First-principles data

We ran PBEsol ΔSCF on r2SCAN+rVV10 geometries on a surface Zr atom (bonded to 6 O, and to F of the adsorbate; 1.2 Å below the adsorbate-free surface's top heavy atom) beside reacted CF2 (split into CHFO (with OH from the slab, on Zr) and F (on Zr)) on hydroxyl-covered monoclinic ZrO$_{2}$($\bar{1}$11) with a bridging OH density of 4.5 × 10¹⁴ cm⁻² (adsorbed at a surface density of 0.75 × 10¹⁴ per cm²) (remark: its lab check passed, but had no case like this; other products may be lower; less sure for a transition metal in a compound) and found that its Zr 3d5/2 relative binding energy (substrate line set to zero) is 0.27 eV.
We ran HSE06 ΔSCF on r2SCAN+rVV10 geometries on a Zr atom (bonded to 4 Cl, and to F of the surface) of intact adsorbed ZrCl4 on amorphous SiO$_{2}$ with 4.1 F atoms/nm² (adsorbed at a surface density of 0.69 × 10¹⁴ per cm²) (remark: not checked against measurements; one small patch, and a learned potential made the glass; the surface is metastable, as it has a lower form; less sure for a transition metal in a compound) and found that its ΔBE(Zr 3d5/2) vs. gas-phase ZrCl$_{4}$ (reference Zr bonded to 4 Cl) is -0.65 eV.